{"compound": "an extra Rh atom in hydrogenated amorphous silicon carbonitride (SiCN:H) with 39% H", "system": "charge +3, Fermi level at mid-gap, mean over cells' lowest sites", "method": "PBEsol on r2SCAN geometries", "remark": "not checked against measurements; the glass is a bond-switching model", "incorporation energy with respect to bulk Rh [eV]": 6.61, "incorporation energy relative to an isolated Rh atom [eV]": -0.07}
{"compound": "orthorhombic TiSi2 (titanium disilicide)", "space_group": "Fddd", "system": "Pt interstitial", "method": "RPBE on r2SCAN geometries", "remark": "not checked against measurements", "E_sol(Pt) vs. bulk Pt [eV]": 1.44}
{"compound": "amorphous-phase Al2SiO5", "system": "one He atom, lowest-energy site in one cell, centered 2.96 Å from the nearest atom of the pristine glass, shortest contact He–O 2.97 Å", "method": "r2SCAN+rVV10", "remark": "not checked against measurements; a learned potential made the glass", "energy of solution from the gas phase (negative if energetically favourable) [eV]": -0.04, "zero-point correction to the dissolution energy [eV]": 0.02}
{"compound": "Ta", "space_group": "Im-3m", "system": "Mo on Ta's site", "method": "RPBE on r2SCAN geometries", "remark": "not checked against measurements", "E_sol(Mo) vs. bulk Mo [eV]": -0.34}